First-principles data

surface-bound RuH2(PF3)4 on aluminum-terminated RuAl(100) was studied in RPBE//rev-vdW-DF2 (remark: the same calculation in rev-vdW-DF2 missed its lab check; some starts fell apart, so it may be short-lived), where its adsorption energy E_ads (negative = bound) equals 0.33 eV and its formation energy taking Ru(s), HF(g), PH3(g) and H2(g) as the reference states equals -5.39 eV.
polar orthorhombic (Pca2_1) Hf0.5Zr0.5O2, Sc on 6.25% of cation sites, compensating O vacancies on 1.56% of O sites, uncompensated O vacancies on 3.12% of O sites (zero stress, single Hf15Zr15Sc2O61 SQS, single domain, axis 1 ∥ long axis, axis 3 ∥ P (fluorite reference)) was studied in r²SCAN+rVV10 (remark: not checked against measurements), where its C44 equals 84 GPa, its C55 equals 84 GPa and its C66 equals 117 GPa.
gaseous MoBr (name: molybdenum monobromide) was studied in ωB97X-D3(BJ), where its stockholder (Hirshfeld) charge on Mo equals 0.31 e, its stockholder (Hirshfeld) charge on Br equals -0.31 e, its Mo Hirshfeld spin population equals 4.85 and its Br Hirshfeld spin population equals 0.15.
Within harmonic transition-state theory on r²SCAN+rVV10//rev-vdW-DF2, the reaction MoCp(NH)* → MoCpN* + H* on Mo/N-terminated β-Mo2N(001) (remark: the same calculation in rev-vdW-DF2 missed its lab check on barriers) is found to have a decadic logarithm of the forward rate coefficient in s⁻¹ at 200 °C of 1.6, a decadic logarithm of the forward rate coefficient in s⁻¹ at 300 °C of 3.7, a decadic logarithm of the forward rate coefficient in s⁻¹ at 400 °C of 5.1 and a 300 °C reverse rate constant per site at unit coverages, log10(k/s⁻¹) of 6.1.
Within optB88-vdW//rev-vdW-DF2, an adlayer of CH3 on Rh(111) (1.01 nm² cell) (remark: at best metastable in rev-vdW-DF2; a forced packing, past saturation) is found to have a ΔE_ads per adsorbate (mean, 12.9 nm^-2, negative = exothermic) of -1.03 eV.
Tricarbonyl(trimethylenemethane)ruthenium adsorbed on clean Mo(110) (supercell area of 1.12 nm²) was studied in transition-state theory on r²SCAN+rVV10 (remark: the adsorbed molecule has a nearly broken bond), where its Arrhenius E_des for intact molecular desorption at 250 °C equals 5.88 eV, its log10(A_des / s⁻¹) for molecular desorption at 250 °C equals 20.3, its lg(k_des/s⁻¹), molecular desorption, T = 150 °C equals -49.7, its lg(k_des/s⁻¹), molecular desorption, T = 250 °C equals -36.3, its lg(k_des/s⁻¹), molecular desorption, T = 350 °C equals -27.3 and its lg(k_des/s⁻¹), molecular desorption, T = 450 °C equals -20.8.
Within r²SCAN+rVV10, Ti-doped tetragonal HfO2 (P42/nmc) with 6.25% of the cation sites substituted (in-plane lattice fixed to the polar phase's (111) plane at 0% biaxial strain, most stable orientation of this phase, one Hf30Ti2O64 special quasirandom structure) (remark: not checked against measurements) is found to have a calculated E_gap (counting any defect levels) of 3.90 eV.
Within r2SCAN, an oxygen–hafnium divacancy in zircon-type hafnium(IV) silicate (minimum-energy configuration at every charge state) (remark: not checked against measurements) is found to have an algebraically smallest eigenvalue of P_ij, the elastic dipole tensor, in the -2 charge state with E_F at the valence-band edge (positive if the crystal expands) of 7.6 eV, an intermediate principal value of the elastic dipole tensor (positive = expansive) for charge state -2, Fermi level at the VBM of 10.8 eV and a P_1 in the -2 charge state for E_F = E_v (elastic dipole principal values ordered P_1 ≥ P_2 ≥ P_3, positive for dilatation of the crystal) of 23.6 eV.
Within r2SCAN, a Zn atom (bonded to 4 O; 2.47 Å from the defect) at an O vacancy (charge +2; the missing O was bonded to 1 Ga and 3 Zn; nearest metals Zn at 2.0 Å, Zn at 2.3 Å, Zn at 2.5 Å, Ga at 3.2 Å and Ga at 3.2 Å) in a-GaZnO (Ga:Zn = 1:1) (remark: not checked against measurements; a learned potential made the glass; includes a lasting rearrangement of the glass; without the cell's charged background, about 0.2 eV higher per unit of positive charge; with the core hole its sign may differ) is found to have an initial-state zinc 1s core-electron binding energy minus its mean value in the film without defects of 0.94 eV and an initial-state Zn 1s core-level shift (CLS) from the same atom's binding energy in the pristine structure of 0.56 eV.
wurtzite GaN alloyed with Sc at 33.3% of cation sites, with Sc filling contiguous (0001) planes in turn (stress-free Ga32Sc16N48 supercell, coherent polarization reversal via the layered hexagonal structure) was studied in LDA (remark: not checked against measurements), where its polarization switching barrier equals 210.8 meV per formula unit and its energy difference between the reversed and initial states at fixed dopant positions equals -2.3 meV per formula unit.
Within transition-state theory on RPBE//r²SCAN+rVV10, the etch step (*N)SiF3 + HF(g) + HF(g) → *NH + HF(g) + SiF4(g) (HF breaking the last Si-N back bond, with a second HF as the proton's relay; once the site has reacted with 2 HF) on β-Si3N4(0001) with 6.0 OH and 6.0 NH per nm² (1.50 nm² cell) (remark: r2SCAN+rVV10 missed its lab check on barriers; the surface is metastable, as it has a lower form) is found to have a base-10 logarithm of the first-order rate constant in s⁻¹ for reaction of the adsorbed reactant at 25 °C of -14.7, a base-10 logarithm of the first-order rate constant in s⁻¹ for reaction of the adsorbed reactant at 250 °C of -3.4 and a base-10 logarithm of the first-order rate constant in s⁻¹ for reaction of the adsorbed reactant at 600 °C of 2.7.
the gas-phase EI fragmentation pathway MoCl2(CO) + e⁻ → MoCl(CO) + Cl⁺ + 2e⁻ was studied in r²SCAN-D4//ωB97X-D3(BJ) (remark: not checked against measurements; a ground state's spin is unsure), where its thermochemical threshold at 0 K equals 16.62 eV.
A lanthanum-for-zirconium substitution in hafnium zirconate (HfZrO4) [#65] was studied in HSE06 (remark: a lower state may be missing; a further charge may be stable; not checked against measurements), where its maximum stable charge state equals 1 e and its lowest stable defect charge state equals -1 e.
Within ωB97M-V//ωB97X-D3(BJ), the gas-phase dissociation AlMe(NEtMe) → Al(NEtMe) + CH3 (remark: not checked against measurements) is found to have a bond strength (BDE, 0 K) of 1.53 eV.
Within r²SCAN-D4//ωB97X-D3(BJ), gaseous CoH(CO)2 (name: dicarbonylhydridocobalt) (remark: not checked against measurements; the double hybrid and the other functionals disagree) is found to have an AEA of 1.73 eV and a vertical electron detachment energy of the anion of 2.39 eV.
An O atom (neighbours Ga at 1.94 Å (which has 4 O), In at 2.10 Å (4 O), In at 2.11 Å (5 O); 3.02 Å from the defect) at an O vacancy (charge +1; the missing O was bonded to 3 In; nearest metals In at 1.8 Å, In at 2.0 Å, In at 2.2 Å, Zn at 3.2 Å and Zn at 3.4 Å) in low-density a-InGaZnO4 (ρ = 4.75 g/cm³) was studied in LAK on r²SCAN geometries (remark: a learned potential made the glass; this form is never the stable one in HSE06), where its l = 0 component of the spin population in the atom's PAW augmentation sphere equals 0.008 electrons and its p-orbital spin population in the atom's PAW sphere equals 0.065 electrons.